Simulation summary

Compound  Symmetry  Case  Method  Result
Mo8Ta  I4/mmm  (110) slab, 6.7 Å film  HISS  density of states N(E) averaged over approximately E_F ± 0.2 eV 0.652 states/eV per atom
Au4Ag3In2  -  (001) film, about 8 Å thick (on the ordered crystal's own axes), with Cu for the outermost Ag  r²SCAN  density of states N(E) averaged over approximately E_F ± 0.2 eV 0.283 states/eV per atom
Ni2YMgSi2  P-3m1  (11-20) slab, 8.1 Å film  HSE  density of states N(E) averaged over approximately E_F ± 0.2 eV 0.430 states/eV per atom
YPtPdIn  F-43m  (110) surface, 11.8 Å film  HSEsol  density of states N(E) averaged over approximately E_F ± 0.2 eV 0.450 states/eV per atom
Bi2NdLi3  P-3m1  (11-20) slab, 4.7 Å film  PBEsol+SOC  density of states N(E) averaged over approximately E_F ± 0.2 eV 0.963 states/eV per atom; maximum spin magnetic moment on a single atom 3.091 μB; maximum magnitude of the site-projected orbital moment 2.040 μB
Zn2Co3Nb2  R-3m  (0001) slab, 19.0 Å film  GGA-PBEsol  density of states N(E) averaged over approximately E_F ± 0.2 eV 0.539 states/eV per atom; spin polarization near the Fermi level 18.22 %; maximum spin magnetic moment on a single atom 0.848 μB
ordered Hf2Sn0.5Ge0.5  P4/mcc  (101) slab, 6.3 Å film  optPBE-vdW  density of states N(E) averaged over approximately E_F ± 0.2 eV 0.896 states/eV per atom
Cu2Pt2Co  R3m  (11-20) slab, 8.0 Å film  HSE  density of states N(E) averaged over approximately E_F ± 0.2 eV 0.287 states/eV per atom; spin polarization near the Fermi level -14.58 %; maximum spin magnetic moment on a single atom 2.374 μB